rVV10 gives Cl substituting for S in SiSSe (P-1) (1 in 12) (remark: doubtful) a calculated widest band gap in the vicinity of the Fermi level of 0.798 eV.